Q: What does DD-r2SCAN give for B on Si's site next to interstitial C in 4H-SiC [P63mc] (in its lowest form at each charge) (remark: its two charges lie on unlike sites or axes; not checked against measurements)?
A: The E(+/0) - E_VBM is 1.80 eV, the pressure coefficient of the (+1/0) transition level relative to the valence band maximum is 5 meV/GPa and the pressure coefficient of EC − ε(+1/0) is -2 meV/GPa.

Q: What does DFT (r2SCAN) give for La diffusion by exchange with a vacancy in cubic AlSc [Pm-3m, cubic] (Sc-site substitutional–vacancy pair, vacancy also on the Sc site) (remark: this method missed its lab check; the whole cell distorts, so it may depend on the cell's size; may not be converged with the cell's size; an upper bound)?
A: The extrinsic diffusion activation energy (fixed vacancy concentration) is 1.60 eV.

Task: estimate the transition-state theory on PBEsol with r2SCAN+rVV10's prefactor result for a Pd monomer at a close-packed step on Pt(100) (remark: the same calculation in r2SCAN+rVV10 missed its lab check on barriers).
Answer: intralayer hop rate per path on the terrace, 25 °C 0.00095 s⁻¹, intralayer hop rate per path on the terrace, 100 °C 1.2 s⁻¹, intralayer hop rate per path on the terrace, 250 °C 4200 s⁻¹ and intralayer hop rate per path on the terrace, 400 °C 380000 s⁻¹

Q: What does DFT (r2SCAN) give for a F atom occupying an O lattice site paired with an interstitial H atom in ordered Hf0.5Zr0.5O2 [Pc, monoclinic] (on the O sublattice with 1 Hf and 2 Zr neighbours, average bond length 2.11 Å, total magnetization 0 μB for q = 0 and 1 μB for q = -1) (remark: one charge is never the lowest (negative U); from an extrapolated curve; such values missed their lab check)?
A: The E(q = -1, Req of q = 0) − E(q = -1, Req of q = -1) is 0.73 eV and the Huang–Rhys factor S for relaxation in charge state -1 from the geometry of charge state 0 is 25.

Q: What does rev-vdW-DF2 give for adsorbed SiH4 on the mixed Ru/Si-terminated (110) surface of CsCl-type RuSi with a precoverage of 13.4 O atoms per nm² (supercell area of 0.97 nm²) (remark: the surface itself rearranges; the layer rearranges into a lower form than its reference; it may split as it lands; may include a further rebuilding of the surface)?
A: The Bader net charge Q_ads is 0.01 e, the ΔΦ (after minus before adsorption) is 0.01 eV and the highest harmonic vibrational frequency of the adsorbate is 2184 1/cm.

Q: What does RPBE on r2SCAN+rVV10 geometries give for lone zirconium atom on a free-standing one-layer 1T-PtSe2 membrane with two Se vacancies, one in each face and as near each other as possible (remark: the same calculation in r2SCAN+rVV10 missed its lab check; at its deepest site the atom has taken the place of one Pt, which it pushed off; a lower state that displaces an atom of the sheet isn't counted)?
A: The depth of the deepest binding site below the free-atom energy (positive if bound) is 7.33 eV and the energy of the most strongly bound site measured from the adatom state on the pristine sheet is -4.04 eV.

Q: What does RPBE-D3//r2SCAN+rVV10 give for HBr adsorbed on hydroxylated α-Al2O3(0001), with 5.1 terminal OH and 5.1 bridging OH per nm² (coverage 0.73 per nm², intact) (remark: not checked against measurements; at best metastable, as a reacted form is lower in r2SCAN+rVV10)?
A: The adsorption energy, defined as E(adsorbate/surface) − E(surface) − E(free adsorbate) is -0.26 eV.

Q: What does DFT (r2SCAN) give for an O atom (bonded to 3 Ga; 3.45 Å from the defect) at an O vacancy holding one H (charge +1; as H on metal; the missing O was bonded to 3 Ga; nearest metals Ga at 1.9 Å, Ga at 2.0 Å, Ga at 2.3 Å, Ga at 3.4 Å and Ga at 3.4 Å) in amorphous gallium zinc oxide with an atomic Ga:Zn ratio of 5:1 (remark: not checked against measurements; a learned potential made the glass; without the cell's charged background, about 0.2 eV higher per unit of positive charge; with the core hole its sign may differ)?
A: The initial-state contribution to the O 1s binding energy shift from the average over O atoms in the defect-free film is -0.20 eV and the O 1s BE shift (initial state only, same atom, defective minus pristine) is 0.05 eV.